Computed values

Calculations on a Si self-interstitial in 4H-carborundum (P6₃mc) (4H polytype, charge +3, spin 1/2, about C3v symmetry, nucleus: C with 4 Si at 1.89 to 1.91 Å, 2.68 Å from the atom with the most spin, mean of 3 alike) with r²SCAN on HSE06 geometries (remark: this charge is never the stable one) yield a Voronoi spin population of the atom of 0.044 electrons.

With DD-PBE0 on HSE06 geometries, we obtain for Cu in an interstitial position in m-hafnium(IV) oxide (charge +2, spin 1/2, about Ci symmetry, nucleus: Hf with 7 O at 2.02 to 2.29 Å, 3.29 Å from the atom with the most spin, mean of 2 alike) a Voronoi spin population of the atom of 0.001 electrons.

With r²SCAN on HSE06 geometries, we obtain for an O vacancy defect in zircon (ZrSiO₄) (charge -1, spin 1/2, about Cs symmetry, nucleus: Zr with 7 O at 2.21 to 2.37 Å, with the most spin) a Voronoi spin population of the atom of 0.599 electrons.

With HSE, we obtain for a N vacancy defect in wurtzite aluminium nitride (charge +2, spin 1/2, about C3v symmetry, nucleus: Al with 4 N at 1.87 to 1.92 Å, 2.97 Å from the atom with the most spin, mean of 6 alike) a Voronoi spin population of the atom of 0.003 electrons, a s-projected spin magnetization within the atom's PAW sphere of 0.001 electrons and a p contribution to the site's PAW-sphere spin magnetisation of 0.001 electrons.

With PBEsol on HSE06 geometries, we obtain for a substitutional Rh impurity in diamond cubic elemental silicon (charge 0, spin 1/2, about C3v symmetry, nucleus: Si with 1 Rh at 2.34 Å and 3 Si at 2.34 Å, with the most spin) (remark: sensitive to the k-mesh) a Voronoi spin population of the atom of 0.172 electrons.

With HSE, we obtain for Fe in an interstitial position in beta-trisilicon tetranitride (P6₃/m) (charge 0, spin 1, about S6 symmetry, nucleus: Fe with 6 N at 2.47 to 2.48 Å and 6 Si at 2.77 Å, part of the defect and with the most spin) a Voronoi spin population of the atom of 2.266 electrons, a s-projected spin magnetization within the atom's PAW sphere of -0.042 electrons, a p contribution to the site's PAW-sphere spin magnetisation of 0.004 electrons and a d contribution to the site's PAW-sphere spin magnetisation of 2.384 electrons.

Calculations on C on Si's site next to interstitial H in alpha-quartz SiO2 (P3221) (charge 0, spin 1/2, about C1 symmetry, nucleus: Si with 4 O at 1.60 to 1.65 Å, 2.67 Å from the atom with the most spin) with DD-PBE0 on HSE06 geometries (remark: this charge is never the stable one) yield a Voronoi spin population of the atom of 0.003 electrons.

With r²SCAN on HSE06 geometries, we obtain for Sb incorporated on the Zr sublattice in monoclinic zirconium(IV) oxide (P2₁/c) (charge 0, spin 1/2, about C1 symmetry, nucleus: O with 3 Zr at 2.11 to 2.22 Å, 2.55 Å from the atom with the most spin) (remark: this charge is never the stable one) a Voronoi spin population of the atom of 0.045 electrons.